Calculated properties

rVV10 predicts that a nanosheet of CdSn$_2$O$_2$Br$_2$ in C2/m, No. 12 (1-layer-thick film) has a ΔH$_f$ of -1.22 eV/atom.